C19H24Cl2N2O9 [P1] was studied in r²SCAN+rVV10 shifted to the HSE06 gap, where its onset of direct absorption at 1 per μm equals 3.93 eV, its calculated onset above band gap equals 0.17 eV, its onset of direct absorption at 10 per μm equals 4.02 eV, its direct absorption at 589 nm equals 0.00 per μm and its efficiency of an ideal solar cell 0.5 μm thick by direct absorption equals 0.1 %.
K3 O7 Si2 Tm1 [P6_3/mcm] was studied in r²SCAN shifted to the HSE06 gap (remark: 4f levels left out), where its onset of direct absorption at 1 per μm equals 6.43 eV, its calculated onset above band gap equals 1.03 eV, its onset of direct absorption at 10 per μm equals 7.31 eV, its direct absorption at 589 nm equals 0.00 per μm and its efficiency of an ideal solar cell 0.5 μm thick by direct absorption equals 0.0 %.